DFT results

According to SevenNet-0 (machine-learned potential), Ba2CuTeO6 (space group No. 139) has an incompressibility of 97 GPa.
At the SevenNet-0 (machine-learned potential) level, iron palladium (space group No. 166) shows a second-order elastic constant C44 of 45.69 GPa, a ν (Hill average) of 0.303, a longitudinal sound velocity vl (polycrystalline) of 4.236 km/s, a vt (polycrystal) of 2.253 km/s and a ΘD (elastic) of 312.4 K.
At the CHGNet 0.3.0 (machine-learned potential) level, PtPdGeSi (space group No. 11) (biaxially strained by +1% in the (100) plane) shows a strain-induced change in total energy of -16.89 meV atom⁻¹ and a mean in-plane stress σ∥ (positive = tensile) of -0.206 GPa.
According to r²SCAN, AgIn3 (space group No. 187) (remark: doubtful: it includes the strain energy of another functional's geometry) has a formation energy per atom of 0.03 eV atom⁻¹.